According to a mean-field microkinetic model on r²SCAN+rVV10//rev-vdW-DF2 (worse than guessing on published processes), molybdenum thermal ALD on the Mo(110) surface by alternating MoOF4 and SiH4 pulses (doses: 10 Pa for 2 s then 100 Pa for 10 s, with 5 s purges) (remark: this model missed its lab check; some by-products' volatility is assumed; self-limited growth, with solid SiO2 favoured) has a net areal density of Mo atoms added per cycle at 100 °C of 3.5 atoms/nm².